Computed values

Calculations on monoclinic Cs$_{4}$GeTe$_{6}$ [#14] with r2SCAN+rVV10 yield an electric field gradient (EFG) V$_{zz}$ at germanium nuclei of -4.80 ×10²¹ V/m², a η$_{Q}$(Ge) of 0.43, a Ge NQCC (absolute value) of 22.8 MHz and a highest NQR transition frequency for Ge of 3.74 MHz.